Computed values

Formula  Symmetry  Case  Theory  Remark  ΔEf [eV]
HfZrO4  P-4m2, tetragonal  neutral interstitial zirconium, 24-atom supercell at -1% equibiaxial strain parallel to (001), pure elements as reservoirs  LDA  doubtful: it includes the strain energy of another functional's geometry  2.84